| Formula | Space group | Functional | Result |
|---|---|---|---|
| Ni2TiSi2O8 | P21/c | r²SCAN+U | density ρ 4.14 g cm⁻³; energy relative to competing phases 109 meV per atom |
| SrLaInSeS3 | Pnma | r²SCAN+rVV10 | density ρ 4.86 g cm⁻³; energy of cohesion 4.80 eV atom⁻¹ |
| CsCdAl2As3 | Ama2 | r²SCAN+rVV10 | density ρ 4.67 g cm⁻³; energy relative to competing phases 24 meV per atom; energy of cohesion 3.25 eV atom⁻¹ |
| Na3Al3Sb4 | I-43d | r²SCAN+rVV10 | density ρ 4.21 g cm⁻³; energy relative to competing phases 140 meV per atom; energy of cohesion 2.83 eV atom⁻¹ |